RbAg2Br3 (Cmcm, No. 63); r2SCAN + SOC; magnitude of the valence-band spin splitting 0.00 meV; spin-splitting parameter α of the valence band 0.00 eV Å; magnitude of the conduction-band spin splitting 0.00 meV; linear spin-splitting coefficient of the conduction band 0.00 eV Å